Simulation summary

We ran PBE on CuZr in Cmcm and found that its atomic volume is 18 Å³/atom.